{"formula": "tetragonal ScSnTe", "sg": "P4/nmm", "xc": "r2SCAN", "bulk modulus [GPa]": 63}
{"formula": "tetragonal Nb₄CoGe", "sg": "P4/mcc", "xc": "r2SCAN", "volume [Å³ per atom]": 16.3}
{"formula": "Be2PoTe", "sg": "P-4m2", "case": "temperature: 300", "xc": "Boltzmann equation in r2SCAN+rVV10", "mean lattice thermal conductivity in r2SCAN with dispersion forces at 300 K [W/(m K)]": 45.6, "lattice thermal conductivity in its worst direction at 300 K by the Boltzmann equation in r2SCAN [W/(m K)]": 35.32, "ratio of the best direction's lattice thermal conductivity to the worst's at 300 K by the Boltzmann equation in r2SCAN": 1.44, "mean width of the phonons, as a share of their frequency, at 300 K by the Boltzmann equation in r2SCAN [%]": 0.37, "share of the lattice thermal conductivity that is tunnelling between modes at 300 K by the Boltzmann equation in r2SCAN [%]": 0.10}
{"formula": "CuGaS2", "sg": "Pna21", "xc": "r2SCAN", "bulk modulus [GPa]": 85, "observed": "CuGaS2 (chalcopyrite, I-42d): bulk modulus 97 GPa"}
{"formula": "monoclinic Ga₂OF₄", "sg": "P2₁/c", "xc": "r2SCAN", "density [g/cm³]": 5.15, "energy above competing phases [meV/atom]": 35, "cohesive energy [eV/atom]": 4.39}
{"formula": "tetragonal NbMoN", "sg": "I4₁md", "case": "spin-orbit: if heavy", "xc": "r2SCAN with the coupling to phonons", "Sommerfeld coefficient γ in r2SCAN, with any correction for spin-orbit coupling [mJ/(mol K²)]": 3.50}
{"formula": "trigonal Si₇C₉", "sg": "P3m1", "xc": "r2SCAN+rVV10", "calculated band gap [eV]": 2.01}
{"formula": "triclinic MgGa(CN₂)₂F", "sg": "P1̄", "xc": "r2SCANh", "magnetic moment [μB per atom]": 0.00}